First-principles data

* Ba2W3O10 (space group C2/m), (100) surface, ending in half a plane of O over O, from the bulk band edges: HSE06 CBM depth below vacuum 3.3 eV